crystal & system & functional & remark & Wiberg bond index (WBI) for the Ga-As bond to the departing group & central Ga atomic charge (IAO) [e] & IAO charge on the leaving As [e] \\
\hline
the intermediate in the aqueous oxidation of the Ga-As bond of Ga(OH)2(H2O)-AsH2 (a cluster model of GaAs) by H2O2 & 1 further explicit water, etchant at 1 mol/L, multistep oxidation; at this point: with the bond whole and no new group other than water on the metal after the oxidant has split & ωB97M-V/SMD//B3LYP-D4 & - & 0.62 & 1.21 & 0.83 \\
the third transition state in the aqueous cleavage of the Ga-As bond of Ga(OH)2(H2O)-AsH2 (a cluster model of GaAs) by HF2⁻ & 3 further explicit waters, etchant at 1 mol/L, a path on which the metal first binds the new group; at this point: Ga-As breaks & ωB97M-V/SMD//B3LYP-D4 & the vibrations don't confirm a saddle & 0.22 & 1.32 & 0.20 \\